{"compound": "trigonal Pt₃TiSSe₇", "space_group": "P3m1", "method": "PBE+D3(BJ)", "formation energy [eV/atom]": -0.58}
{"compound": "monoclinic Al₃B₅As₈", "space_group": "Cm", "method": "r2SCAN", "volume [Å³/atom]": 17.4}
{"compound": "tetragonal NaTlI₂", "space_group": "P4/mmm", "method": "PBE", "calculated band gap [eV]": 2.20}
{"compound": "orthorhombic Cd₃SeTe₂", "space_group": "Imm2", "system": "+0.75% biaxial strain in the (001) plane", "method": "PBE", "hole mass (harmonic mean over directions) [m_e]": 0.117, "energy relative to the unstrained cell [meV/atom]": 0.486, "mean in-plane stress, positive in tension [GPa]": 0.294}